formula, space group, theory, remark, energy relative to the composition-weighted average of H4NI and H4NBr in their P4/nmm forms [meV per atom]
tetragonal H8N2IBr, "P4mm, no. 99", r2SCAN0, doubtful: it includes the strain energy of another functional's geometry, 3.842